clean Si(100)-p(2×2) surface with asymmetric dimers, surface Si atom (bonded to 3 Si, and to N of the adsorbate; 0.3 Å below the adsorbate-free surface's top heavy atom) beside intact adsorbed trisilylamine, coverage 0.85 × 10¹⁴ cm⁻²
functional: r²SCAN+rVV10
remark: at best metastable, as a reacted form is lower
shortest bond length Si-Si: 2.38 Å
longest bond length Si-Si: 2.42 Å
bond length Si-N (to the adsorbate): 1.95 Å